First-principles data

harmonic transition-state theory on rev-vdW-DF2 run on OOH* → O2* + H* on W(110) (remark: this method missed its lab check on barriers; only an estimate, as no saddle converged) finished: log10 k_fwd (s⁻¹) at 200 °C = 11.3, log10 k_fwd (s⁻¹) at 300 °C = 11.5, log10 k_fwd (s⁻¹) at 400 °C = 11.8
scalar-relativistic Hartree-Fock run on isolated neutral O–F diatomic system, lowest electronic state found, head-on collision, by centre-of-mass energy (remark: not checked against measurements) finished: closest-approach distance at 3 eV = 1.073 Å, closest-approach distance at 10 eV = 0.927 Å, closest-approach distance at 100 eV = 0.594 Å, closest-approach distance at 300 eV = 0.4321 Å, closest-approach distance at 1000 eV = 0.2655 Å, closest-approach distance at 3000 eV = 0.1466 Å